DFT results

| Formula | Symmetry | System | Functional | Longest distance from Ge to its first shell of neighbours [Å] | Mean transverse strain [%] |
|---|---|---|---|---|---|
| Zr4Pt4SnGeSi2 | Pm, monoclinic | -1.2% [001] uniaxial strain | HSE06 | 2.682 | 0.360 |